{"formula": "N_O centre near the interface of Al2O3-capped Al0.25Ga0.75N(0001)", "case": "a-Al2O3/Al0.25Ga0.75N(0001) Ga-face, interface 1, 4.7 Å into the a-Al2O3, site bonded to 3 Al", "xc": "HSE06", "remark": "one site in one model; a metastable level; includes a wider rearrangement of the stack; this method missed its lab check; includes rebonding", "vertical level above valence band of Al0.25Ga0.75N (charge +2 to +1) [eV]": 3.30, "relaxation energy after the vertical transition (charge +2 to +1) [eV]": 1.86, "mass-weighted displacement ΔQ between the charge states (+2/+1) [amu^½ Å]": 10.5}